Calculated properties

TiN (Fm3̄m), triangular-microfaceted close-packed step (B step) between Ti-terminated (111) terraces, unreconstructed single-layer step, vicinal (221) surface, terrace width 8.6 Å, second most stable edge termination in PBEsol at mid-range chemical potentials, lowest-coordinated atom Ti (CN 2), deficit of 0.33 N atoms per period relative to bulk and terraces
functional: DFT (PBEsol)
E_step(unrelaxed) − E_step(relaxed) per step period: 178 meV
excess broken bonds over the flat terrace per repeat unit of the step edge (bond length ≤ 2.53 Å): 2
periodicity L along the step direction: 2.98 angstrom
height of the surface step: 2.43 angstrom